Computed values

Calculations on the (101) surface plane of C49 TiSi2 with r2SCAN+rVV10 yield a work function of 4.29 eV. Measurements on TiSi2 (Fddd) find a work function of 4 eV (approximate mid-value of reported values).
With the bands' velocities (r2SCAN, with PBEsol's spin-orbit correction), we obtain for Hf4BN3 (Pm-3m) (spin-orbit: if heavy) a plasma energy in r2SCAN, with any correction for spin-orbit coupling of 5.65 eV.
Calculations on Mn3NF3 (Pm-3m) (temperature: 300) with r2SCAN+U yield a share of the heat-carrying phonons' scattering that is by four-phonon collisions at 300 K by the Boltzmann equation in r2SCAN+U of 21.3 % and a free path beyond which half of the heat is carried at 300 K by the Boltzmann equation in r2SCAN+U of 44.9 nm.
Calculations on LuBiO3 (R-3) (carriers: electrons) with full matrix elements in PBEsol, on HSE06's bands yield an electron mobility from full matrix elements of 27 cm²/(V s).
With PBEsol, we obtain for Hg3In6P5S4 (I-4m2) a bulk modulus of 60 GPa.
With r2SCAN, we obtain for Ga8ON7 (P3m1) a net magnetic moment of 0.00 μB/atom.
With Boltzmann equation in PET-MAD, on a structure that the potential relaxed and DFT didn't, we obtain for K3NaAl4Ge12Si7 (P-43n) (temperature: 300) a share of the lattice thermal conductivity that is tunnelling between modes at 300 K by the Boltzmann equation in a learned potential of 8.33 %, a share of the heat-carrying phonons' scattering that is by four-phonon collisions at 300 K by the Boltzmann equation in a learned potential of 13.2 %, a free path beyond which half of the heat is carried at 300 K by the Boltzmann equation in a learned potential of 74.9 nm, a lattice thermal conductivity along a at 300 K by the Boltzmann equation in a learned potential of 3.51 W/(m K), a lattice thermal conductivity along b at 300 K by the Boltzmann equation in a learned potential of 3.51 W/(m K) and a lattice thermal conductivity along c at 300 K by the Boltzmann equation in a learned potential of 3.51 W/(m K).
With derived from displacements and Berry phases for the dielectric response (r2SCAN+U), we obtain for Gd2CuTiO6 (Pmc2_1) a mean frequency of the polar vibrations of 201 cm⁻¹.